When SnSb7 (R3m) (+1% [11-20] uniaxial strain, lateral dimensions fixed) is calculated with LDA, the N(E) within ~0.2 eV of EF is 0.332 states/eV per atom, the total energy per atom referenced to zero strain is 0.764 meV/atom and the axial stress under uniaxial loading (tensile positive) is 0.838 GPa.
We ran LDA on Sn2S2SeTe (P3m1) (+2% biaxial strain in the (0001) plane) and found that its N(E) within ~0.2 eV of EF is 0.245 states/eV per atom.